tin(IV) sulfate (Sn(SO4)2) (space group #14), carriers: electrons | HSE06 with spin-orbit coupling where it matters, at 300 K | HSE06 electron DOS mass 0.59 m_0
IrV2O6 (space group #136) | r2SCAN | bulk modulus B 257 GPa
YIn3O6 (space group #206) | HSE06 | ΔH_f -2.1 eV per atom
Mg2RhBeB5 (101) (space group #55) | r2SCAN | work function φ 4.4 eV
Ta2WC3 (space group #194) | r2SCAN | bulk modulus B 355 GPa
RbNbO3 (space group P2/c) | HSE06 | theoretical smallest direct gap 5.13 eV
SrSc7As4S4 (space group #47) | r2SCAN | bulk modulus B 87 GPa
Li2CuGa4 (111) (space group #123) | r2SCAN | work function φ 3.7 eV
Co2PtGe4As2 (010) (space group #14) | r2SCAN | surface energy σ 1.1 J/m²
sodium germanate (Na2GeO3) (space group #12) | HSE06 | theoretical bandgap 5.1 eV
Li2FeO2 (space group #12) | r²SCAN+U | largest atomic magnetic moment 3.37 μB | μ_0M_s 0.00 T | FM stabilisation energy against the most favourable competing order -2 meV per magnetic atom
Y3C2 (space group P-3m1) | r²SCAN+rVV10 (remark: the magnetic order is undecided) | largest atomic magnetic moment 0.07 μB | μ_0M_s 0.00 T | absolute DOS spin polarization at E_F 0.00 %
RbKCuP (10-1) (space group #11) | r²SCAN+rVV10 | electron affinity (semilocal DFT) 0.14 eV | semilocal IP 1.39 eV
4H-BaMnO3 (space group P63/mmc), (10-12) surface | r2SCAN | surface energy σ 1.1 J/m²
WPt3 (space group #164) | r2SCAN | magnetic moment per atom 0.0 μ_B/atom
Ga2Zr7N7 (space group #129) | r2SCAN | bulk modulus B 190 GPa
Ho5Pt4 (space group #62) | r2SCAN | density 13.23 g/cm3 | energy relative to the most stable decomposition products 6 meV/atom | DOS at E_F 0.64 per eV per atom
K2BiS2 (space group #14) | r2SCAN | ion-clamped dielectric constant (r²SCAN) 4.30
Sn2Ta2O7 (space group Fd-3m), (210) surface | r²SCAN+rVV10 | surface energy σ 0.5 J/m²
TiGeSi (space group #43) | r2SCAN | shear modulus 107 GPa | Young's modulus 254 GPa
Cu2NiSi (space group P21/m), (010) surface, no spin | r2SCAN | surface energy σ 1.5 J/m²
WHg7As7P6 (space group #146) | r²SCAN+rVV10 | density 7.61 g/cm3 | energy relative to the most stable decomposition products 265 meV/atom | energy of cohesion 2.49 eV per atom
Nb2MoBC2 (space group Cmcm) | r2SCAN | magnetic moment per atom 0.0 μ_B/atom
nickel digermanide (NiGe2) (space group #64), (210) face, without spin polarization | r2SCAN | surface energy σ 0.8 J/m²